Simulation summary

MgZnSe2 (P-4m2, no. 115), point defect Er_Mg, ordered phase of the alloy by DD-RSH-CAM => nearest-neighbor Er-Se distance (charge state -1) 2.69 Å, off-center displacement of Er (charge state -1) 0.35 Å
beta-gallium oxide, Hf_Ga-Zn_Ga associate, charge 0, on the Ga site with 6 O at 1.94 to 2.07 Å, atom: O with 1 Ga at 1.83 Å, 1 Hf at 1.97 Å and 1 Zn at 2.09 Å, 2.0 Å from the defect by r2SCAN ΔSCF (remark: such values missed their lab check) => O 1s XPS chemical shift vs. the equivalent site in the defect-free crystal -0.04 eV, O 1s core-level shift with respect to the site-averaged pristine bulk value -0.27 eV, initial-state O 1s binding-energy shift with respect to the corresponding site in the pristine crystal 0.00 eV, screening contribution to the O 1s binding-energy shift with respect to the corresponding site in the pristine crystal -0.04 eV
amorphous InGaZnO4 cooled from the melt at 3 K/ps, O atom (bonded to 1 In, 1 Ga and 1 Zn at 1.80 to 2.12 Å), pristine, quenched model 6 by r2SCAN with semicore states (remark: such values missed their lab check; a learned potential made the glass) => ¹⁷O quadrupole coupling C_Q (eQV_zz/h) 4.72 MHz
Si dangling bond (backed by three Si) with added Cl near the interface of SiO2 on Si0.75Ge0.25(001) strained to Si, within Si0.75Ge0.25, 0.8 Å from interface no. 2 by HSE06 (remark: one site in one model; shallow levels aren't counted; a lower structure may be missing) => q (E_VBM ≤ EF ≤ E_CBM, Si0.75Ge0.25) 0.00 e
the reaction SiHF* → SiH* + F* on Ir(100) by RPBE//rev-vdW-DF2 (remark: not checked against measurements) => ΔrE for separately adsorbed species 0.33 eV
solid In(C9H15O2)3 (C9H15O2 has SMILES CCCCC(C(C)=O)=C(C)[O-]), molecular crystal, space group P-1, Z = 2 in the primitive cell, hypothetical structure based on the Co analogue by r2SCAN+rVV10//rev-vdW-DF2 (remark: the same calculation in rev-vdW-DF2 missed its lab check on differences between like compounds) => static sublimation energy without vibrational contributions 200.2 kJ/mol, approximate solid-to-gas enthalpy change at 298 K (static energy change − 2RT) 195.3 kJ/mol
amorphous HfO2 with 6.7 OH per nm², surface Hf atom (bonded to 6 O, and to C of the adsorbate; 3.1 Å below the adsorbate-free surface's top heavy atom; one of 2 alike) beside intact adsorbed CH2, coverage 0.84 per nm² by PBEsol ΔSCF on r2SCAN+rVV10 geometries (remark: its lab check passed, but had no case like this; one small patch, and a learned potential made the glass; at best metastable, as a reacted form is lower; a bond of the surface opens; less sure for a transition metal in a compound) => EB(Hf 4f7/2) − EB(substrate Hf 4f7/2) 0.15 eV
one Ag atom in Ru(10-11) (substitutional site, top surface layer) by rev-vdW-DF2 => Ag height above the topmost atoms of the clean surface 0.40 Å, Ag off-centering distance 0.42 Å, shortest Ag–Ru distance 2.72 Å, Bader net atomic charge Q(Ag) -0.11 e, largest atomic displacement in the host lattice 0.10 Å
zirconium trialuminide (I4/mmm, no. 139), suspended 0.94 nm diameter [100]-oriented nanowire, D0₂₃ structure, 16 atoms per repeat unit, composition Al12Zr4 by r2SCAN (remark: magnetic here, unlike the bulk, perhaps spuriously) => average relaxation-induced bond strain with respect to the ideal as-cut geometry -2.0 %, maximum internuclear distance across the wire 8.3 Å
α-cristobalite SiO2(101) with 4.9 single silanols per nm², reaction O-Hf(NEtMe)3* + H2S → O-Hf(NEtMe)2(SH)* + HNEtMe (co-reactant's ligand exchange; following O-H* + Hf(NEtMe)4 → O-Hf(NEtMe)3* + HNEtMe; the grafted Hf is bonded to one O and one OH of the surface), 1.63 nm² cell by ωB97M-V//r2SCAN+rVV10 (remark: r2SCAN+rVV10 missed its lab check on barriers; a lower path may exist; the saddle may be that of another motion) => activation barrier, largest rise from a minimum to a saddle 0.53 eV, transition state energy with respect to the isolated reactants 0.07 eV, barrier of the reverse reaction, largest rise from a local minimum to a saddle point 0.73 eV
Al(111) (clean surface), O atom (in C5H7CuO2; bonded to C and Cu) of the adsorbed product of the step Cu(acac)2 → Cu(acac)* + acac*, adsorbate coverage of 0.91 per nm² by PBEsol ΔSCF on r2SCAN+rVV10 geometries (remark: its lab check passed, but had no case like this; the product may have lower forms) => binding energy of the O 1s photoemission line (zero at the Fermi level, calibrated using one measured line) 531.62 eV
non-crystalline In–Ga–Zn oxide with [In]:[Ga]:[Zn] = 2:1:2, O atom (bonded to 2 In and 2 Ga at 1.93 to 2.42 Å), pristine, quenched model 7 by r2SCAN with semicore states (remark: such values missed their lab check; a learned potential made the glass; the sign means little, as η is near 1) => ¹⁷O quadrupole coupling C_Q (eQV_zz/h) 2.37 MHz
saddle point for the gas-phase Nb(CH3O)5 + N2H4 → Nb(NH2NH)(CH3O)4 + CH3OH protonolysis reaction, reaction path with 2S+1 = 1 by ωB97X-D3(BJ) => r(Nb–O) for the bond being broken 2.29 Å, Nb–O Mayer BO (bond being broken) 0.46, r(H–N) for the bond being broken 1.38 Å, H–N Mayer BO (bond being broken) 0.34, length of the developing niobium–nitrogen bond 2.18 Å, Mayer bond order of the forming Nb-N bond 0.75
a free-standing (010) film of 2 cation layers cut from polar orthorhombic (Pca21) Hf0.5Zr0.5O2, polar axis c, Hf and Zr in alternate planes, with 2 H2O taken up on each face per 27 Å² cell by one-shot HSE06 on r2SCAN+rVV10 orbitals and geometries (remark: not checked against measurements; the bare film is only metastable; sensitive to the arrangement of H) => shift in bulk-based ionization potential from the bare-slab value (averaged over both surfaces) -0.27 eV
the reaction Al(N(CH3)2)2(Cp)* → Al(N(CH3)2)(Cp)* + N(CH3)2* on Al/Cu-terminated θ-CuAl2(101) by r2SCAN+rVV10//rev-vdW-DF2 (remark: the same calculation in rev-vdW-DF2 missed its lab check) => ETS − E(gas-phase reactant) -2.20 eV
α-Al2O3 (R-3c), La on Al's site next to Zn on Al's site, charge 0, spin 1/2, about C1 symmetry, nucleus: La with 10 O at 2.14 to 3.00 Å, part of the defect, 4.12 Å from the atom with the most spin by PBEsol on HSE06 geometries (remark: the isotropic part lacks core polarization) => isotropic HFCC for lanthanum-139 9.34 MHz, b(¹³⁹La) (A∥ = a_iso + 2b) 59.1 MHz